Calculated properties

ReMoS3Se (P3m1) / DFT (PBE) (remark: doubtful: it includes the strain energy of another functional's geometry) / ΔE<sub>f</sub>: -0.50 eV per atom
ScCo<sub>6</sub>AsP<sub>3</sub> (P-6m2) / MACE-MPA-0 (machine-learned potential) / ΔE<sub>f</sub>: -0.68 eV per atom
In<sub>3</sub>GaSe<sub>3</sub>S (P3m1) / PBEsol+D3 (remark: doubtful: it includes the strain energy of another functional's geometry) / ΔE<sub>f</sub>: -0.53 eV per atom
Zr3Si2 (P4/mbm) / DFT (r2SCAN) / ΔE<sub>f</sub>: -0.93 eV per atom [observed: formation enthalpy -92 kcal/mol (tetragonal)]
Pb<sub>2</sub>SnNb<sub>3</sub>O<sub>9</sub> (P4/mmm) / DFT (PBE) / ΔE<sub>f</sub>: -1.99 eV per atom
Ti<sub>2</sub>B (Fd-3m) / DFT (PBEsol) / ΔE<sub>f</sub>: -0.24 eV per atom
CuGaS<sub>2</sub> (R3m) / DFT (PBE) / ΔE<sub>f</sub>: -0.40 eV per atom
SnPtS4 (P-3m1) / DFT (PBE) (remark: doubtful: it includes the strain energy of another functional's geometry) / ΔE<sub>f</sub>: -0.34 eV per atom